First-principles data

MEAM (force field) run on Ag-Cu compound Ag5Cu (space group No. 8) (remark: without LO-TO splitting) finished: highest zone-center phonon frequency = 173 cm-1